Computed values

When the point defect Co_{Pd} in InPdTi6 (space group Pm-3) (1 in 4) is calculated with r2SCAN-L (remark: doubtful: it includes the strain energy of another functional's geometry), the substitutional energy is 0.98 eV.
We ran DFT (r2SCAN) on the point defect B_{O} in η-Cu2Ti4O (1 in 4) and found that its substitutional energy is 5.15 eV.
When Pb6S2TeSe3 (space group Cm) is calculated with DFT (r2SCAN) (remark: doubtful), the m_h* (harmonic average over directions) is 0.144 m0.
When zinc-blende GaSb is calculated with PBEsol+SOC, the calculated HOMO-LUMO gap is 0.000 eV.
When the neutral point defect V_{Se} (next to 1 Ga and 3 Rh) in a sheet of GaRhSe3 (20-atom cell) is calculated with hybrid DFT (HSE06) (remark: doubtful), the conduction band minimum below the vacuum level is 4.29 eV.
When the point defect Sb_{Se} (site 3 of 3) in a sheet of ordered InSe0.75S0.25 (1 in 12) is calculated with MACE-MPA-0 (machine-learned potential), the substitutional energy is 1.46 eV.
We ran r2SCAN+D3(BJ) on the point defect In_{Ge} in post-perovskite MgGeO3 (16.7% In) and found that its total magnetization of the cell is 1 Bohr magnetons and its maximum atom-resolved spin moment is 0.177 Bohr magnetons.
When Au substituting for Rh in TiRhCo2 (space group P4/mmm) (1 in 8) is calculated with MACE-MPA-0 (machine-learned potential), the substitutional energy is 0.55 eV.
When the neutral point defect V_{F} (site 3 of 6) in Bi2BaF12 (space group P-1) (30-atom cell) is calculated with HSE06+D3(BJ), the calculated largest spacing between adjacent energy levels near the Fermi level is 3.721 eV, the calculated HOMO-LUMO gap is 1.826 eV, the total magnetization of the cell is 1 Bohr magnetons and the maximum atom-resolved spin moment is 0.251 Bohr magnetons.
We ran PBEsol+DMFT on beta-Pt3Nb and found that its largest screened d-shell local moment in the paramagnetic phase is 0.071 Bohr magnetons and its instantaneous d-shell moment (maximum over sites) is 1.711 Bohr magnetons.
When the point defect Au_{Pt} (site 4 of 4) in Sn2CuPt9 (space group P4/mmm) (1 in 18) is calculated with DFT (LDA), the density of electronic states g(E) within roughly 0.4 eV on either side of the Fermi level is 0.725 states/eV per atom.
When the (010) surface plane of MnZrP (space group Pnma) (7.2 Å film) is calculated with PBEsol+DMFT, the calculated band gap is 0.00 eV.
When HfNb2Sn (space group P21/m) is calculated with hybrid DFT (HSE06) (remark: doubtful: it includes the strain energy of another functional's geometry), the formation energy per atom is -0.25 eV per atom.
We ran vdW-DF2 on the (010) surface of Hg3SeTe2 (space group Imm2) (20.3 Å film) and found that its E_vac − E_F is 5.23 eV.
When the (10-10) surface plane of Al3RhIr2Zr3 (space group P-62m) (12.2 Å film) is calculated with r2SCAN+SOC, the density of electronic states g(E) within roughly 0.2 eV on either side of the Fermi level is 0.692 states/eV per atom.
We ran DFT (r2SCAN) on a (001) film of La2Au4Ag3 (about 7 Å thick (on the ordered crystal's own axes), with Zn for the outermost Au) and found that its E_vac − E_F is 3.65 eV.